First-principles data

Formula, System, Theory, Remark, "Core-level Al 2p3/2 binding energy (from the vacuum level of the adsorbate-free surface, calibrated to one measured line) [eV]"
non-crystalline Al2O3 carrying 7.2 OH per nm² of surface, "surface Al atom (bonded to 5 O, and to O of the adsorbate; 1.9 Å below the adsorbate-free surface's top heavy atom) beside intact adsorbed HCOOH, adsorbed at an areal density of 0.90/nm²", PBEsol ΔSCF on r²SCAN+rVV10 geometries, "one small patch, and a learned potential made the glass; the surface is metastable, as it has a lower form; its calibration, in a metal, may not carry over; at best metastable, as a reacted form is lower", 79.80